## ordered Ba0.5Sr0.5LaO2 in P4/mmm, tetragonal
DFT-r2SCAN results
magnetic moment: 0.0 Bohr magnetons per atom

## Co4 Mn1 Sb2 Sn1 Zr2 in P3m1, trigonal
DFT-r2SCAN results
remark: the magnetic order is undecided
magnetic moment: 0.5 Bohr magnetons per atom

## ordered Mg0.125Hg0.5Cd0.375 in I4/mmm, tetragonal
DFT-r2SCAN results
magnetic moment: 0.0 Bohr magnetons per atom

## Au4 Se4 Si1 in Pban, orthorhombic
r2SCAN+rVV10 results
magnetic moment: 0.0 Bohr magnetons per atom